Within r²SCAN, manganese nickel platinum antimonide (Mn$_2$NiPtSb$_2$) (space group R3m) is found to have a crystallographic density D$_x$ of 9.08 g/cc, a signed distance to the hull of all other phases (positive above) of 11 meV atom⁻¹, a cohesive energy E$_c$ of 4.13 eV atom⁻¹ and a density of states at the Fermi energy of 0.31 per eV per atom.
Te$_2$Se (space group P6$_3$mc) was studied in HSE (remark: without spin-orbit coupling), where its calculated energy band gap equals 0.54 eV.
Y$_2$SiS (space group I4$_1$/amd) was studied in r2SCAN+rVV10, where its ΔH$_f$ equals -1.64 eV atom⁻¹.
strontium iron oxide (Sr$_3$Fe$_2$O$_5$) (space group Immm) was studied in HSE, where its ΔH$_f$ equals -2.34 eV atom⁻¹.
pyrophanite (manganese(II) titanate) (space group R$\bar{3}$) was studied in DFT (HSE06), where its HSE06 band gap before the G0W0 quasiparticle correction equals 3.58 eV.
Li$_2$AcIn intermetallic (space group Fm$\bar{3}$m) was studied in r2SCAN+rVV10, where its volume equals 24.4 Å^3/atom.
Within r²SCAN, a (11$\bar{2}$)-oriented surface of calcium chromium fluoride (CaCrF$_5$) (space group C2/c) is found to have an E$_{surf}$ of 0.57 J/m^2.
Within r2SCAN+DMFT at 600 K with a fixed double counting, vanadium aluminum carbide (V$_3$AlC$_2$) (space group P6$_3$/mmc) is found to have a spectral weight on magnetic ions normalised to the total at the poorer edge of the DMFT energy gap, assigned 0 if there is no gap or a broad band sets it of 0.00 %.
Within r²SCAN, CaNi$_3$Zn$_2$ intermetallic (space group P6/mmm) is found to have a ΔH$_f$ of -0.25 eV atom⁻¹.
Within r²SCAN, tetragonal triiron boride(321) (space group I$\bar{4}$) is found to have an E$_{surf}$ of 2.60 J/m^2.
nickel niobium sulfide (NiNb$_3$S$_6$) (space group P6$_3$22) was studied in r2SCAN+rVV10, where its ΔH$_f$ equals -1.22 eV atom⁻¹.
bismuth arsenide (BiAs) (space group R3m) was studied in r2SCAN+rVV10, where its compression modulus equals 46 GPa.